Calculated properties

Cd primary knock-on atom in AlP strained by +1%
functional: PBEsol Born-Oppenheimer dynamics with relativistic knock-on kinematics
min. incident e⁻ energy for displacement: 259 keV

Hg primary knock-on atom in InP strained by −2.5%
functional: PBEsol Born-Oppenheimer dynamics with relativistic knock-on kinematics
min. incident e⁻ energy for displacement: 387 keV

Cd primary knock-on atom in AlAs strained by −1.5%
functional: VASP (LDA)
min. incident e⁻ energy for displacement: 332 keV
Frenkel pair energy: 3.88 eV
return barrier E_b: 0.444 eV
relaxation volume Ω_rel of the pair: -10.2 Å3

Al primary knock-on atom in GaAs strained by +2.2%
functional: PBEsol Born-Oppenheimer dynamics with relativistic knock-on kinematics
min. incident e⁻ energy for displacement: 80.7 keV

−1%-strained Si with one Tl atom knocked off its site
functional: VASP (LDA)
min. incident e⁻ energy for displacement: 761 keV
Frenkel pair energy: 6.02 eV
return barrier E_b: 1.12 eV
relaxation volume Ω_rel of the pair: -13.9 Å3

Tl primary knock-on atom in GaAs strained by −1%
functional: VASP (LDA)
min. incident e⁻ energy for displacement: 696 keV
Frenkel pair energy: 5.05 eV
return barrier E_b: 0.303 eV
relaxation volume Ω_rel of the pair: -4.79 Å3

Cd primary knock-on atom in InP strained by +1.5%
functional: VASP (LDA)
min. incident e⁻ energy for displacement: 274 keV
Frenkel pair energy: 3.52 eV
return barrier E_b: 0.364 eV
relaxation volume Ω_rel of the pair: -6.68 Å3

In knocked out of InAs at +0.7% strain
functional: PBEsol Born-Oppenheimer dynamics with relativistic knock-on kinematics
min. incident e⁻ energy for displacement: 292 keV

Sn displaced from its lattice site in Ge
functional: VASP (LDA)
min. incident e⁻ energy for displacement: 425 keV
Frenkel pair energy: 4.65 eV
return barrier E_b: 0.947 eV
relaxation volume Ω_rel of the pair: -4.83 Å3

Hg primary knock-on atom in GaP strained by −2%
functional: VASP (LDA)
min. incident e⁻ energy for displacement: 647 keV
Frenkel pair energy: 5.01 eV
return barrier E_b: 0.204 eV
relaxation volume Ω_rel of the pair: -7.14 Å3

Cd knocked out of GaSb at −1.5% strain
functional: PBEsol Born-Oppenheimer dynamics with relativistic knock-on kinematics
min. incident e⁻ energy for displacement: 221 keV

Tl knocked out of AlAs at +0.5% strain
functional: VASP (LDA)
min. incident e⁻ energy for displacement: 657 keV
Frenkel pair energy: 5.76 eV
return barrier E_b: 0.180 eV
relaxation volume Ω_rel of the pair: -3.03 Å3

Zn primary knock-on atom in AlN strained by +2%
functional: VASP (LDA)
min. incident e⁻ energy for displacement: 359 keV
Frenkel pair energy: 8.40 eV
return barrier E_b: 0.799 eV
relaxation volume Ω_rel of the pair: 13.5 Å3

Tl primary knock-on atom in GaSb strained by −1%
functional: PBEsol Born-Oppenheimer dynamics with relativistic knock-on kinematics
min. incident e⁻ energy for displacement: 462 keV